Relaxed structures from a DFT study of C on Si's site next to vanadium (V, which isn't a vacancy) on Si's site in SiC (P63mc); 4H polytype

They can include metastable forms, forms that only their symmetry keeps from distorting, and reference structures, such as a clean host or a free molecule. Many lattices were held, and may come from another functional. Learned potentials proposed many of the starting structures, and made any amorphous part.

A supercell with the defect (49 C, 46 Si and 1 V atoms, charge +1), relaxed in r2SCAN:
96
Lattice="9.2337 5.3311 0 -9.2337 5.3311 0 0 5.3311 10.0772" pbc="T T T"
Si -0.005 0.048 0
Si 1.494 2.651 0
Si -3.041 5.302 -0.001
C -1.51 2.681 1.64
C 1.539 2.663 1.888
C -6.151 5.328 1.892
C -3.08 5.337 1.886
C -0.005 5.329 1.885
C 3.069 5.327 1.892
C 6.151 5.305 1.886
C -4.621 7.999 1.886
C -1.537 7.998 1.887
C 1.541 7.994 1.888
C 4.599 8.003 1.888
C 0.005 10.657 1.888
Si 0 1.771 2.48
Si -1.543 4.445 2.479
Si 1.53 4.437 2.523
Si 4.592 4.433 2.531
Si -4.612 4.466 2.534
Si -6.157 7.109 2.525
Si -3.078 7.113 2.518
Si -0.002 7.106 2.52
Si 3.058 7.092 2.535
V 6.188 7.121 2.491
Si -1.517 9.763 2.528
Si 1.544 9.77 2.524
C -1.54 4.428 4.387
C 1.537 4.443 4.416
C -6.156 7.109 4.419
C -3.078 7.105 4.409
C 0 7.104 4.409
C 3.071 7.108 4.424
C 6.163 7.108 4.422
C -4.62 9.769 4.419
C -1.537 9.766 4.412
C 1.537 9.773 4.417
C 4.616 9.778 4.421
C -0.012 12.442 4.39
Si -3.071 5.334 5.039
Si -0.003 5.332 5.037
Si 3.073 5.329 5.048
Si -7.697 7.999 5.036
Si -4.613 7.992 5.048
Si -1.538 7.989 5.028
Si 1.527 8 5.05
Si 4.596 8.009 5.043
Si 7.716 8.009 5.042
Si -3.077 10.631 5.043
Si -0.002 10.659 5.04
Si 3.072 10.666 5.044
C -0.01 5.339 6.934
C -4.604 7.998 6.941
C -1.537 7.998 6.899
C 1.526 7.999 6.941
C 4.619 7.997 6.93
C -6.156 10.661 6.93
C -3.074 10.654 6.936
C -0.005 10.656 6.935
C 3.076 10.662 6.929
C 6.168 10.673 6.935
C -1.539 13.33 6.926
C 1.536 13.327 6.929
Si 1.538 6.22 7.56
Si -1.535 6.262 7.576
Si -6.149 8.883 7.555
Si -3.043 8.865 7.577
Si -0.034 8.87 7.575
Si 3.066 8.887 7.558
Si 6.159 8.898 7.554
Si -4.614 11.546 7.557
Si 1.532 11.547 7.557
Si 4.614 11.55 7.554
Si -1.538 11.554 7.559
Si 0 14.228 7.557
C 1.551 6.215 9.455
C -1.53 6.424 9.509
C -2.901 8.791 9.508
C -0.165 8.792 9.505
C -6.12 8.878 9.456
C 3.047 8.88 9.452
C 6.167 8.924 9.454
C -4.593 11.532 9.453
C 1.516 11.529 9.454
C 4.606 11.546 9.452
C -1.54 11.566 9.453
C -0.006 14.25 9.453
C -1.523 8.003 10.048
Si -4.557 7.98 10.058
Si 4.616 8.001 10.071
Si -0.037 10.63 10.076
Si -6.143 10.66 10.076
Si 3.066 10.657 10.075
Si 6.172 10.724 10.056
Si -1.535 13.341 10.073
Si 1.542 13.327 10.073

A supercell with the defect (49 C, 46 Si and 1 V atoms, charge +1), relaxed in HSE06:
96
Lattice="9.2337 5.3311 0 -9.2337 5.3311 0 0 5.3311 10.0772" pbc="T T T"
Si -0.007 0.051 0
Si 1.491 2.651 -0.001
C -1.517 2.677 1.632
C 1.538 2.663 1.888
C -6.15 5.328 1.892
C -3.08 5.337 1.886
C -0.006 5.328 1.885
C 3.068 5.326 1.892
C 6.151 5.315 1.889
C -4.62 8 1.886
C -1.538 7.999 1.887
C 1.542 7.994 1.888
C 4.606 7.998 1.892
C 0.006 10.657 1.888
Si -0.001 1.77 2.48
Si -1.544 4.445 2.478
Si 1.529 4.437 2.523
Si 4.591 4.434 2.532
Si -4.611 4.466 2.535
Si -6.157 7.109 2.524
Si -3.078 7.114 2.518
Si -0.002 7.106 2.519
Si 3.058 7.09 2.536
V 6.189 7.121 2.489
Si -1.516 9.764 2.529
Si 1.545 9.77 2.524
C -1.54 4.427 4.386
C 1.536 4.442 4.417
C -6.155 7.109 4.419
C -3.078 7.105 4.409
C 0 7.104 4.409
C 3.071 7.108 4.424
C 6.165 7.109 4.411
C -4.62 9.768 4.419
C -1.536 9.766 4.412
C 1.537 9.773 4.417
C 4.617 9.778 4.422
C -0.012 12.441 4.389
Si -3.071 5.334 5.039
Si -0.004 5.332 5.036
Si 3.073 5.329 5.048
Si -7.697 7.998 5.035
Si -4.613 7.992 5.049
Si -1.538 7.989 5.027
Si 4.597 8.009 5.04
Si 7.716 8.009 5.042
Si -3.076 10.631 5.041
Si -0.002 10.659 5.04
Si 3.072 10.666 5.044
Si 1.527 8 5.05
C -0.011 5.34 6.935
C -4.604 7.999 6.942
C -1.537 7.998 6.898
C 1.525 7.999 6.943
C 4.62 7.997 6.929
C -6.156 10.661 6.931
C -3.074 10.654 6.935
C -0.005 10.655 6.936
C 3.076 10.662 6.929
C 6.168 10.673 6.936
C -1.539 13.33 6.926
C 1.536 13.327 6.929
Si 1.538 6.22 7.561
Si -1.535 6.263 7.578
Si -6.149 8.883 7.556
Si -3.041 8.865 7.578
Si -0.035 8.869 7.578
Si 3.067 8.886 7.557
Si 6.159 8.898 7.554
Si -4.614 11.546 7.557
Si 1.532 11.547 7.558
Si 4.614 11.55 7.554
Si -1.538 11.554 7.559
Si 0 14.227 7.557
C 1.551 6.215 9.456
C -1.531 6.435 9.513
C -2.892 8.786 9.511
C -0.175 8.787 9.51
C -6.117 8.878 9.457
C 3.046 8.879 9.452
C 6.168 8.926 9.455
C -4.591 11.531 9.452
C 1.515 11.528 9.454
C 4.606 11.546 9.451
C -1.54 11.567 9.453
C -0.006 14.252 9.453
C -1.525 8.002 10.048
Si -4.553 7.979 10.056
Si 4.616 8.001 10.071
Si -3.039 10.631 10.076
Si -0.038 10.628 10.075
Si -6.143 10.66 10.075
Si 3.065 10.656 10.074
Si 6.174 10.728 10.053
Si -1.535 13.342 10.073
Si 1.542 13.327 10.073

A supercell with the defect (49 C, 46 Si and 1 V atoms, charge +1), relaxed in PBEsol:
96
Lattice="9.2337 5.3311 0 -9.2337 5.3311 0 0 5.3311 10.0772" pbc="T T T"
C -1.518 2.677 1.619
C 1.537 2.663 1.887
C -6.151 5.327 1.892
C -3.08 5.336 1.885
C -0.007 5.327 1.884
C 3.068 5.327 1.892
C 6.15 5.314 1.89
C -4.621 8 1.885
C -1.538 7.998 1.887
C 1.542 7.994 1.888
C 4.607 7.998 1.892
C 0.004 10.657 1.887
Si -0.008 1.773 2.478
Si -1.546 4.438 2.477
Si 1.529 4.437 2.523
Si 4.592 4.435 2.532
Si -4.611 4.463 2.535
Si -6.158 7.109 2.525
Si -3.079 7.112 2.518
Si -0.002 7.105 2.519
Si 3.061 7.091 2.536
V 6.194 7.123 2.493
Si -1.518 9.765 2.529
Si 1.544 9.77 2.524
C -1.54 4.427 4.384
C 1.536 4.443 4.417
C -6.155 7.11 4.419
C -3.078 7.105 4.408
C 0 7.103 4.408
C 3.071 7.109 4.425
C 6.165 7.108 4.415
C -4.62 9.769 4.419
C -1.537 9.766 4.412
C 1.537 9.773 4.417
C 4.617 9.778 4.422
C -0.013 12.442 4.388
Si -3.07 5.334 5.039
Si -0.005 5.331 5.037
Si 3.073 5.329 5.048
Si -7.697 7.998 5.035
Si -4.613 7.992 5.049
Si -1.538 7.989 5.026
Si 4.597 8.009 5.041
Si 7.715 8.009 5.043
Si -3.077 10.631 5.042
Si -0.003 10.66 5.04
Si 3.072 10.666 5.044
Si 1.527 8 5.051
C -0.011 5.34 6.934
C -4.603 7.999 6.942
C -1.537 7.998 6.897
C 1.525 8 6.943
C 4.62 7.997 6.931
C -6.156 10.661 6.931
C -3.074 10.653 6.937
C -0.005 10.655 6.936
C 3.076 10.662 6.929
C 6.169 10.673 6.936
C -1.539 13.33 6.927
C 1.536 13.327 6.929
Si 1.538 6.22 7.561
Si -1.535 6.263 7.58
Si -6.148 8.883 7.556
Si -3.042 8.865 7.581
Si -0.034 8.87 7.579
Si 3.066 8.887 7.557
Si 6.159 8.899 7.555
Si -4.614 11.546 7.558
Si 1.532 11.547 7.558
Si -1.539 11.555 7.56
Si 4.615 11.55 7.554
Si 0 14.228 7.557
C 1.551 6.214 9.455
C -1.529 6.444 9.514
C -2.884 8.782 9.513
C -0.181 8.783 9.51
C -6.115 8.876 9.458
C 3.045 8.879 9.452
C 6.168 8.929 9.456
C -4.59 11.531 9.453
C 1.513 11.527 9.454
C 4.606 11.546 9.451
C -1.54 11.567 9.453
C -0.005 14.253 9.453
C -1.523 8.003 10.045
Si -0.009 5.383 10.076
Si -4.548 7.98 10.058
Si 1.489 7.984 10.075
Si 4.617 8.001 10.07
Si -3.039 10.628 10.075
Si -0.038 10.625 10.074
Si -6.143 10.66 10.076
Si 3.066 10.657 10.075
Si 6.177 10.731 10.056
Si -1.534 13.341 10.073
Si 1.543 13.327 10.073

A supercell with the defect (49 C, 46 Si and 1 V atoms, charge +1), relaxed in RPBE:
96
Lattice="9.2337 5.3311 0 -9.2337 5.3311 0 0 5.3311 10.0772" pbc="T T T"
C -1.509 2.682 1.627
C 1.539 2.664 1.887
C -6.152 5.328 1.892
C -3.08 5.336 1.886
C -0.005 5.329 1.884
C 3.069 5.327 1.892
C 6.151 5.305 1.886
C -4.621 7.998 1.885
C -1.537 7.997 1.886
C 1.541 7.994 1.888
C 4.599 8.003 1.889
C 0.004 10.658 1.887
Si -0.004 1.773 2.479
Si -1.544 4.44 2.478
Si 1.53 4.437 2.523
Si 4.592 4.433 2.531
Si -4.612 4.465 2.535
Si -6.157 7.109 2.525
Si -3.078 7.112 2.518
Si -0.002 7.105 2.52
Si 3.059 7.092 2.535
V 6.192 7.122 2.494
Si -1.518 9.763 2.528
Si 1.543 9.771 2.524
C -1.54 4.427 4.385
C 1.536 4.443 4.416
C -6.156 7.109 4.419
C -3.079 7.105 4.409
C 0 7.103 4.409
C 3.071 7.108 4.424
C 6.163 7.108 4.425
C -4.62 9.769 4.419
C -1.537 9.766 4.412
C 1.537 9.773 4.416
C 4.617 9.778 4.422
C -0.013 12.442 4.388
Si -3.071 5.333 5.039
Si -0.005 5.331 5.037
Si 3.073 5.329 5.047
Si -7.698 7.998 5.035
Si -4.613 7.992 5.049
Si -1.539 7.989 5.027
Si 4.596 8.009 5.043
Si 7.716 8.008 5.045
Si -3.077 10.63 5.044
Si -0.003 10.66 5.04
Si 3.072 10.666 5.044
Si 1.527 8 5.05
C -0.011 5.339 6.934
C -4.604 7.999 6.942
C -1.537 7.998 6.898
C 1.526 8 6.942
C 4.619 7.997 6.932
C -6.156 10.661 6.931
C -3.074 10.653 6.938
C -0.004 10.655 6.935
C 3.076 10.662 6.929
C 6.169 10.673 6.936
C -1.539 13.33 6.928
C 1.536 13.327 6.929
Si 1.538 6.22 7.56
Si -1.535 6.262 7.58
Si -6.149 8.883 7.555
Si -3.043 8.865 7.58
Si -0.033 8.87 7.578
Si 3.067 8.887 7.558
Si 6.159 8.898 7.555
Si -4.615 11.546 7.558
Si 1.533 11.547 7.558
Si -1.538 11.554 7.56
Si 4.615 11.55 7.554
Si 0 14.227 7.558
C 1.551 6.215 9.455
C -1.53 6.436 9.512
C -2.891 8.786 9.511
C -0.173 8.788 9.507
C -6.118 8.878 9.456
C 3.046 8.88 9.452
C 6.168 8.926 9.454
C -4.591 11.531 9.453
C 1.515 11.529 9.453
C 4.606 11.546 9.451
C -1.54 11.566 9.453
C -0.005 14.252 9.453
C -1.522 8.003 10.047
Si -0.008 5.381 10.075
Si -4.553 7.981 10.057
Si 1.491 7.984 10.075
Si 4.617 8.001 10.07
Si -3.041 10.63 10.075
Si -0.036 10.627 10.074
Si -6.143 10.66 10.075
Si 3.066 10.657 10.074
Si 6.176 10.727 10.055
Si -1.534 13.341 10.073
Si 1.542 13.327 10.072
